DFT (PBE) run on (1 0 0) tetragonal Sn4PbSe5 surface [I4/mmm], 4.2 Å thick layer finished: theoretical lowest direct bandgap = 1.380 eV